Simulation summary

Task: estimate the vdW-DF result for Co2FeNi3 [#99].
Answer: density of states within about 0.2 eV of the Fermi level 1.069 states/eV per atom, spin polarisation near the Fermi level -67.42 % and largest spin moment on one atom 2.525 μB

Task: estimate the HSEsol result for a 2D slab of Bi2S3 (same cell size and shape as Bi2Se3).
Answer: calculated band gap 1.36 eV

Task: estimate the PBEsol result for Ga2CS [P3m1].
Answer: bulk modulus 90 GPa

Task: estimate the PBEsol result for AlAsMn2Sc [#107] (AFM, alternating (100) planes).
Answer: net moment 0.00 μB per atom